[HSE] diamond cubic Si in Fd-3m, Cl on Si's site, net spin 0 μB at charge +1 and 1 μB at charge 0 (remark: the spin is unsure; may be a broken-symmetry spin state; such barriers missed their lab check, and real ones can be far lower): Marcus-theory energy barrier to hole capture, initial charge 0 = 0.73 eV
[HISS] beta-Si3N4 in P63/m, interstitial Pt, net spin 1 μB at charge +1 and 0 μB at charge 0 (remark: the carrier changes its orbital on the way; one vibration describes it poorly; such barriers missed their lab check, and real ones can be far lower): Marcus-theory energy barrier to hole capture, initial charge 0 = 0.30 eV
[DD-r2SCAN] baddeleyite-type hafnium oxide, Mg-on-Hf substitution, total magnetic moment 1 μB for q = -1 and 0 μB for q = -2 (remark: one charge is never the lowest (negative U); from an extrapolated curve; such barriers missed their lab check, and real ones can be far lower): ΔEb for e⁻ capture (Marcus), initial charge state -1 = 2.34 eV